DFT results

Compound  Symmetry  Case  Method  Remark  Result
monoclinic Cu2ZnSiO4  No. 12  -  SevenNet-0+D3(BJ) (machine-learned potential)  -  lowest ω_opt(Γ) (< 0 if imaginary) 107.3 cm⁻¹
tetragonal Ti4TaRu5  No. 123  (110) surface plane, film thickness 4.3 Å  HSE  -  work function Φ 4.43 eV
La4Co2PdAuC2  I4/mmm  -  TPSS  doubtful: it includes the strain energy of another functional's geometry  formation energy referenced to the P4/mmm phases of La2CoPdC and La2CoAuC -0.574 meV/atom
ReSeTe  -  sheet  HSE  -  E_vac − E_VBM 5.32 eV
monoclinic Co2Pt3Mn4  No. 12  -  GGA-PBEsol  -  spin polarisation near the Fermi level 25.95 %; largest on-site spin moment 3.017 μ_B
monoclinic LaY3S6  No. 11  (010) surface plane, film thickness 4.0 Å  PET-OMAD-S (machine-learned potential)  -  E_surf 0.49 J/m^2
trigonal Sc3Ru2Pt  No. 164  neutral Sc-site vacancy (V_Sc) (next to 4 Pt and 4 Ru), relative to the pure elements, supercell of 36 atoms  DFT-LDA  doubtful: it includes the strain energy of another functional's geometry  defect formation energy 4.98 eV
orthorhombic Au3TaSe2S2  No. 35  -  DFT-LDA  doubtful: it includes the strain energy of another functional's geometry  formation energy referenced to the P-43m phases of Au3TaSe4 and Au3TaS4 -5.330 meV/atom
monoclinic YInAl6N8  No. 6  Hg incorporated on the Al sublattice (Hg_Al) (site 2 of 6), on 1 of 12 sublattice sites  r2SCAN+rVV10  -  net magnetic moment of the simulation cell (spin only) 1 μ_B; largest on-site spin moment 0.295 μ_B
rhombohedral BaSrPdAl  No. 160  Ni incorporated on the Al sublattice (Ni_Al), on 1 of 7 sublattice sites  GGA-PBEsol  -  DOS within ~0.4 eV of EF 0.873 states/eV per atom
triclinic FrSbO3  No. 2  neutral O-site vacancy (V_O), relative to the pure elements, supercell of 30 atoms  GGA-PBEsol  doubtful: the cell isn't fully relaxed  defect formation energy 3.49 eV
cubic PtCu3  No. 221  -  BEEF-vdW  -  DOS within ~0.4 eV of EF 0.467 states/eV per atom
orthorhombic Mn3Fe5  No. 25  -  rev-vdW-DF2  -  DOS within ~0.4 eV of EF 1.261 states/eV per atom; largest on-site spin moment 0.002 μ_B
tetragonal RuRh4Al5  No. 123  (110) surface plane, film thickness 4.2 Å  BEEF-vdW  doubtful: it includes the strain energy of another functional's geometry  E_surf 2.17 J/m^2
monoclinic Hf2S3  No. 12  -  GGA-PBEsol  -  DOS within ~0.2 eV of EF 0.389 states/eV per atom
monoclinic PtNi3Si4  No. 11  (010) surface plane, film thickness 8.5 Å  r2SCAN+rVV10  -  DOS within ~0.2 eV of EF 0.305 states/eV per atom